Formula	Symmetry	Theory	Result
SrHAsO4·H2O	Pbca	DFT (r2SCAN)	elastic constant (C11) 95.0 GPa; elastic constant (C12) 47.2 GPa; elastic constant (C13) 30.7 GPa; elastic constant (C22) 106 GPa; elastic constant (C23) 40.1 GPa; elastic constant (C33) 78.8 GPa
C6H9Br2IN2	P-1	r²SCAN+rVV10	elastic constant (C45) 0.6 GPa; elastic constant (C46) 2.6 GPa; elastic constant (C56) -0.2 GPa